Computed values

At the r2SCAN level, C54 TiSi2 (Fddd) (at 300 K) (remark: metallic, and in good metals electrons carry most of the heat; the lattice part leaves out scattering by electrons, so may be too high) shows an electronic thermal conductivity LσT at 300 K (Wiedemann–Franz) of 66 W/m·K, a lattice thermal conductivity κL of 31 W/m·K, a monoisotopic lattice thermal conductivity of 35 W/m·K, a lattice thermal conductivity at a crystallite size of 100 nm of 20 W/m·K, a thermal diffusivity α (lattice only) of 12 mm²/s, a CV per unit volume of 2.54 MJ/(m³ K) and a heat-capacity-weighted anharmonic linewidth-to-frequency ratio in percent of 0.32. Experimentally, it has a thermal conductivity of 46.4 W/(m K) (293 K).